{"formula": "BaAu2SnSb", "sg": "I-4m2", "xc": "HSE06", "calculated E_g [eV]": 0.00}
{"formula": "CaB2H8", "sg": "P42/m", "case": "neutral Ca vacancy, 44-atom cell", "xc": "LDA", "total magnetic moment per cell [μB]": 2, "largest local magnetic moment (spin contribution) [μB]": 0.235}